Task: estimate the PET-OMat-S (machine-learned potential) result for TiRuAl2 (Fm-3m) (remark: doubtful: the cell is unstable against strain in DFT).
Answer: elastic modulus C11 137.3 GPa, elastic modulus C12 150.1 GPa and elastic modulus C44 87.06 GPa